Calculated properties

[HSE06 on r²SCAN geometries] amorphous InGaZnO4, Zn atom (neighbours O at 2.00, 2.02, 2.03 and 2.44 Å; H at 1.59 Å; nearest metal Zn at 2.85 Å; 1.59 Å from the defect) at interstitial H (charge -1; as H on metal; nearest metals Zn at 1.6 Å, In at 2.1 Å, Zn at 2.8 Å, In at 3.0 Å and Ga at 3.3 Å) (remark: such values missed their lab check; a learned potential made the glass; usually not the lowest form at this charge): nuclear quadrupole coupling constant C_Q of ⁶⁷Zn = -23.1 MHz, EFG asymmetry parameter η = 0.49
[LAK on r²SCAN geometries] amorphous phase of In-Ga-Zn-O with 3:1:2 cation stoichiometry, Zn atom (bonded to 4 O at 1.94 to 2.02 Å), defect-free, quenched sample 5 (remark: such values missed their lab check; a learned potential made the glass): nuclear quadrupole coupling constant C_Q of ⁶⁷Zn = 24.6 MHz
[LAK on r²SCAN geometries] In-Zn-O in the amorphous phase (In:Zn at. ratio 1:3), Zn atom (bonded to 4 O; 3.89 Å from the defect) at an O vacancy holding two H (charge +2; as one H on metal and a hydroxyl; the missing O was bonded to 2 In and 2 Zn; nearest metals Zn at 1.8 Å, Zn at 2.3 Å, In at 2.5 Å, In at 2.6 Å and Zn at 2.8 Å) (remark: such values missed their lab check; a learned potential made the glass): nuclear quadrupole coupling constant C_Q of ⁶⁷Zn = 16.7 MHz
[r2SCAN] amorphous phase of In-Ga-Zn-O with 1:1:2 cation stoichiometry, Zn atom (bonded to 4 O; 4.00 Å from the defect) at an O vacancy holding two H (charge 0; as two H on metals; the missing O was bonded to 2 In and 2 Zn; nearest metals Zn at 1.8 Å, In at 2.2 Å, In at 2.4 Å, Zn at 3.0 Å and Ga at 3.4 Å) (remark: such values missed their lab check; a learned potential made the glass): nuclear quadrupole coupling constant C_Q of ⁶⁷Zn = -7.0 MHz, EFG asymmetry parameter η = 0.36